At the DFT-r2SCAN level, Ta2Ge (#140) shows a shear modulus μ of 97 GPa and an E of 254 GPa.
At the DFT-PBEsol level, Ti6IrGa (#200) shows a shear modulus μ of 29 GPa and an E of 81 GPa.
According to DFT-r2SCAN, Ta4Ni4B3 (P-6m2) has a shear modulus μ of 66 GPa and an E of 183 GPa.
At the DFT-r2SCAN level, Zn4In2O7 (#194) shows a shear modulus μ of 47 GPa and an E of 127 GPa.
At the DFT-r2SCAN level, Tc4N (#10) shows a shear modulus μ of 123 GPa and an E of 328 GPa.
At the DFT-r2SCAN level, ThMg2Si2 (P4/mmm) shows a shear modulus μ of 60 GPa and an E of 146 GPa.
According to DFT-r2SCAN, W9Re (#123) has a shear modulus μ of 160 GPa and an E of 414 GPa.
According to DFT-r2SCAN, Ta3N (C2/m) has a shear modulus μ of 106 GPa and an E of 279 GPa.